Calculated properties

PET-OMAD-S (machine-learned potential) predicts that CdZn3Se4 (R3m) has a lowest zone-center optical phonon frequency (negative if imaginary) of 33.78 cm-1.
MACE-MPA-0 (machine-learned potential) predicts that Ni6Ga4MgAl (I4/mmm) has a lowest zone-center optical phonon frequency (negative if imaginary) of 71.49 cm-1.